DFT-PBEsol gives Sn2Pb6Se5Te3 (Pm) an average distance between Te and its 6 nearest neighbours of 3.174 Å.
DFT-PBEsol gives Na2Sb2Te3Se (Pm) an average distance between Te and its 6 nearest neighbours of 3.130 Å and an average distance between Se and its 6 nearest neighbours of 2.988 Å.